According to DFT-r2SCAN, Zr₂HfO₆ in P3̄m1 has a formation energy per atom of -3.7 eV per atom.
At the PET-MAD-S 1.6+D3(BJ) (machine-learned potential) level, La2PbS4 in I-42d (+1.5% uniaxial strain along [110]) shows an E(ε) − E(0) of 0.970 meV/atom and a σ_uniaxial (tensile > 0) of 0.754 GPa.
According to WC, HgInGaS₄ in Aem2 (remark: doubtful: it includes the strain energy of another functional's geometry) has a formation energy per atom of -0.5 eV per atom.
At the DFT-PBE level, YLaAl₂O₆ in P3̄m1 shows an electron effective mass m* of 0.40 mₑ.
At the DFT-PBEsol level, KNa₂Cl₃ in Immm (remark: without LO-TO splitting) shows a highest optical phonon frequency at Γ of 212 1/cm.
At the DFT-PBEsol level, Ga₂AlP₃ in P3m1 shows an electron effective mass m* of 0.36 mₑ.
According to PET-OMAD-S (machine-learned potential), ZrGeSi₄N₈ in R3m has an isotropic shear modulus μ (Hill approximation) of 177.2 GPa, an isotropic Young's modulus in the Voigt–Reuss–Hill (VRH) scheme of 430.5 GPa, a C11 of 526.3 GPa, a C12 of 124.4 GPa, a C13 of 118.7 GPa and a C33 of 491.8 GPa.
According to revPBE, RhAl₃ in P6̄m2 has a density of states within about 0.2 eV of the Fermi energy of 0.485 states/eV per atom and an average band velocity magnitude at EF of 5.293 10⁵ m/s.